Calculations on TiAu4Zn3 (Cmmm) with PBEsol yield a theoretical bandgap energy of 0.0 eV. Calculations on BeZnGe2N4 (Aem2) with MGGAC yield a theoretical bandgap energy of 2.9 eV.